Computed values

Formula; Symmetry; System; Functional; Calculated band gap [eV]
trigonal HfZr2SiC4; P3m1; (11-20) in-plane biaxial strain of -1.5%; r2SCAN; 0.91
rhombohedral ZnGeO3; R-3; fixed ZnHfO3 cell; evGW@r2SCAN; 3.14